c-Si, B_Si–Mn_i center, charge +1, C3v symmetry, local vibrational mode: the only one; PBEsol at r²SCAN's lattice; harmonic mode frequency ω (64-site supercell, Brillouin zone sampled at one point) 645 cm-1
SiO2(101) (α-cristobalite, 4.9 single silanols/nm²), band of the antisymmetric Hf-Cl stretch of Cl bonded to Hf (one mode per cell) at the reacting site before the step O-HfCl3* + H2S → O-HfCl2(SH)* + HCl (earlier: HfCl4 binds at O-H and loses Cl as HCl), in-plane cell area of 1.6 nm²; rev-vdW-DF2 (remark: such values missed their lab check in r2SCAN+rVV10; less sure, as it couples to atoms that were held); harmonic normal-mode frequency 347 cm-1